crystal, space group, functional, remark, formation energy [eV per atom]
Sc2Te3, P21/m, SCAN, doubtful: it includes the strain energy of another functional's geometry, -1.36